Calculated properties

Compound, System, Theory, Remark, Result
amorphous Si3N4 surface with 4.3 NH2 nm⁻² and 4.3 NH nm⁻², "reaction N-H* + Ru(tmm)(CO)3 → N-Ru(CO)3(tmm·H)* (Ru(tmm)(CO)3 = tricarbonyl(trimethylenemethane)ruthenium) at a full inhibitor layer of phenol (bound by phenol → C6H5O* + H*; 1.7 per nm²), less one molecule per cell,, 1.16 nm² cell", ωB97M-V//r2SCAN+rVV10, not checked against measurements; its edge-sharing tetrahedra may be unusually reactive; one patch of a glass that a learned potential made; the slab has a lower form, "reaction energy before product desorption, relative to the separated reactants -0.48 eV"
bare TiN(100) slab, "reaction [C3H4F3S]* + MoO2Cl2 → Cl* + [C3H4F3S]MoO2Cl at a full inhibitor layer of CF3C2H4SH (bound by CF3C2H4SH → C3H4SF3* + ½ H2; 5.6 per nm²), 1.78 nm² cell", r2SCAN+rVV10, not checked against measurements; other bonds change too, "overall reaction energy, separated reactants to separated products 0.52 eV"
"hydroxylated monoclinic HfO2(-111), with 2.3 terminal OH and 2.3 bridging OH per nm²", "inhibitor layer of butanethiol (bound by BuSH + OH* → C4H9S* + H2O), 1.31 nm² cell", ωB97M-V//r2SCAN+rVV10, r2SCAN+rVV10 missed its lab check on layers' densities and losses, differential reaction energy per molecule between coverages of 0 and 0.8 nm⁻² -0.41 eV
W(110) (clean surface), "reaction C6H5S* + H2O → PhSH + OH* at a full inhibitor layer of benzenethiol (bound by PhSH → C6H5S* + ½ H2; 2.0 per nm²), 1.48 nm² cell", r2SCAN+rVV10, -, net Bader charge of the reacting S atom at the TS -0.34 e; net Bader charge of the reacting O atom at the TS -1.21 e; net Bader charge of the reacting H atom at the TS 0.37 e
amorphous SiO2 surface bearing 4.1 OH groups per nm², "reaction O-H* + Ru(acac)2(CO)2 → O-Ru(acac)(CO)2* + Hacac (Ru(acac)2(CO)2 = bis(acetylacetonato)dicarbonylruthenium) at a full inhibitor layer of bis(dimethylamino)dimethylsilane (bound by SiMe2(NMe2)2 + H* → SiC4H12N* + C2H7N; 2.1 per nm²), 1.45 nm² cell, gas at 10 Pa", transition-state theory on ωB97M-V//r2SCAN+rVV10, "not checked against measurements; from a constrained structure, not a true saddle; one patch of a glass that a learned potential made; the slab has a lower form; the top may be a constrained point on the way into the layer; with estimated vibrations", "log10 of the net rate per site in s⁻¹ at 150 °C, for this reaction in the absence of competing ones -15.0; log10 of the net rate per site in s⁻¹ at 250 °C, for this reaction in the absence of competing ones -12.1; log10 of the net rate per site in s⁻¹ at 350 °C, for this reaction in the absence of competing ones -10.6"
Cu(111) (clean surface), "bis(ethylcyclopentadienyl)ruthenium adsorbed on a full inhibitor layer of isopropanol (bound by iPrOH → C3H7O* + ½ H2; 3.4 per nm²), 1.48 nm² cell, gas at 10 Pa", transition-state theory on rev-vdW-DF2//r2SCAN+rVV10, not checked against measurements; with estimated vibrations, "log10 θ_mol,eq (fractional, non-reactive) at 250 °C -9.9"
Ru(0001) (clean surface), "bis(ethylcyclopentadienyl)ruthenium adsorbed on a full inhibitor layer of pinacolborane (bound by HBpin → BC6H12O2* + ½ H2; 2.5 per nm²), 1.57 nm² cell", r2SCAN+rVV10, -, shortest distance from the molecule's C to an inhibitor's H 2.62 Å; height of the precursor's Ru relative to the undisturbed layer's topmost non-H atom 2.6 Å; Q_Bader(adsorbate) 0.00 e
"native oxide of molybdenum, modeled as amorphous MoO3 with 4.1 OH per nm²", "reaction BuPO3H2* → BuPO3H2 at a full inhibitor layer of butylphosphonic acid (bound by BuPO3H2 + OH* → PC4H10O3* + H2O; 3.4 per nm²), 1.46 nm² cell", transition-state theory on r2SCAN+rVV10, "this method missed its lab check on layers' densities and losses; from a constrained structure, not a true saddle; one patch of a glass that a learned potential made; with estimated vibrations", "log10 of the net rate per site in s⁻¹ at 150 °C, for this reaction in the absence of competing ones -8.6; log10 of the net rate per site in s⁻¹ at 250 °C, for this reaction in the absence of competing ones -3.0; log10 of the net rate per site in s⁻¹ at 350 °C, for this reaction in the absence of competing ones 0.7; log10 of the net rate per site in s⁻¹ at 450 °C, for this reaction in the absence of competing ones 2.8"
Mo(110) (clean surface), "reaction Mo(CO)6 → Mo(CO)5* + CO* at a full inhibitor layer of octylphosphonic acid (bound by OctPO3H2 → PC8H18O3* + ½ H2; 5.9 per nm²), less one molecule per cell,, 1.54 nm² cell, gas at 10 Pa", transition-state theory on rev-vdW-DF2//r2SCAN+rVV10, "not checked against measurements; from a constrained structure, not a true saddle; other bonds change too; the inhibitors move aside, over an unknown barrier; the reference layer relaxed to a lower form; the top may be a constrained point on the way into the layer; with estimated vibrations", "Arrhenius activation energy at 250 °C, relative to the adsorbed state 4.44 eV; log10 of the forward rate constant from the adsorbed state (s⁻¹) at 250 °C -33.8; log10 γ (γ = reaction probability per collision) at 250 °C -46.5"
"GaN(0001), with OH on three in four of the top Ga atoms and H2O on the rest", "MoO2Cl2 adsorbed, 1.05 nm² cell", transition-state theory on r2SCAN+rVV10, not checked against measurements; includes a rearrangement of the surface; the polar slab has an unscreened field; the slab has a lower form, "Arrhenius activation energy of molecular desorption at 250 °C 1.58 eV; log10 of the pre-exponential for desorption of the adsorbed molecule without reaction, in s⁻¹, at 250 °C 19.6; lg(k_des/s⁻¹), molecular desorption, T = 150 °C 0.8; lg(k_des/s⁻¹), molecular desorption, T = 250 °C 4.4; lg(k_des/s⁻¹), molecular desorption, T = 350 °C 6.9; lg(k_des/s⁻¹), molecular desorption, T = 450 °C 8.6"
"OH-terminated disordered RuO2 layer on Ru(0001) at 3.8 OH/nm², modelling native ruthenium oxide", "reaction O-H* + Zr(NMe2)4 → O-Zr(NMe2)3* + HNMe2 (Zr(NMe2)4 = tetrakis(dimethylamido)zirconium), 1.57 nm² cell, gas at 10 Pa", transition-state theory on optB88-vdW//r2SCAN+rVV10, not checked against measurements; its electronic state is in doubt; one patch of a glass that a learned potential made, "Arrhenius desorption energy E_des of the gaseous product, T = 250 °C 1.26 eV; log10 of the desorption rate constant of the gaseous product in s⁻¹ at 250 °C 5.8"